DFT results

Calculations on cubic Al$_{2}$Si$_{2}$O$_{7}$ (Fd$\bar{3}$m, no. 227) with GGA-PBEsol yield an arithmetic mean of the Voigt and Reuss shear moduli of 98.19 GPa, a Young's modulus (Voigt–Reuss–Hill average) of 262.5 GPa, an elastic constant C$_{11}$ of 595.0 GPa, an elastic constant C$_{12}$ of 104.5 GPa and an elastic constant C$_{44}$ of 47.33 GPa.